DFT results

## single Ag adatom at a type-A step edge (square microfacet) of Pt(111)
transition-state theory on r2SCAN+rVV10 with PBEsol's prefactor results
remark: this method missed its lab check on barriers; the slab's magnetism may be an artefact
k_terrace per path for hopping (T = 25 °C): 1.1e+10 s⁻¹
k_terrace per path for hopping (T = 100 °C): 3e+10 s⁻¹